r²SCAN+rVV10 run on NiLaSrO4 (Cmcm), Ti incorporated on the La sublattice, sublattice concentration 1/4 finished: density of states within about 0.4 eV of the Fermi level = 0.057 states/eV per atom, spin polarisation near the Fermi level = 80.97 %, net spin moment of the cell = 5 μB, largest spin moment on one atom = 1.452 μB
DFT-LDA run on GeSiC (I-4m2) finished: density of states within about 0.4 eV of the Fermi level = 0.135 states/eV per atom